* low-density non-crystalline InGaZnO4 (mass density 5.24 g/cm³), Zn atom (bonded to 4 O at 1.92 to 2.01 Å), quenched structure 8, no defects: LAK on r2SCAN geometries (remark: such values missed their lab check; a learned potential made the glass) ⁶⁷Zn quadrupolar coupling constant C_Q 18.2 MHz